AlV3O6 (space group Cm, no. 8) | GGA-PBEsol (remark: doubtful: the cell and its end members may not have kept one structure) | E_mix (ref. Al2O3 and V2O3, both C2/m): 61.66 meV atom⁻¹